Computed values

Pd5Ag (C2/m) | HISS | calculated band gap: 0.00 eV
monoclinic NiCo₂Fe₃ (C2/m, monoclinic), at p = 9 GPa | HSE12s | calculated band gap: 0.00 eV
triclinic Ga₂CdZnCu₂S₆ (P1, triclinic) | HSE06 hybrid DFT | calculated band gap: 1.64 eV
tetragonal InCo₄Sc₅ (P4/mmm, tetragonal) | vdW-DF-cx | calculated band gap: 0.00 eV